DFT results

crystal	space group	case	theory	remark	result
CuAgCo	I4mm, tetragonal	(110) surface plane, 5.5 Å thick film	PW91	-	density of states within about 0.2 eV of the Fermi level 0.928 states/eV per atom; spin polarisation near the Fermi level -65.86 %; largest spin moment on one atom 1.797 μB
AgMg	R$\bar{3}$m, rhombohedral	(10$\bar{1}$0) surface plane, 6.0 Å thick film	DFT-PBE	doubtful	density of states within about 0.2 eV of the Fermi level 0.391 states/eV per atom